Simulation summary

1. abstraction TaCl5(g) + CH3(g) → TaCl4(g) + CH3Cl(g): PW6B95-D3(BJ)//ωB97X-D3(BJ) (remark: the same calculation in ωB97M-V missed its lab check on activation energies; strong spin-orbit coupling is left out) activation enthalpy at 298 K relative to the separated reactants on the doublet surface 26.6 kJ mol⁻¹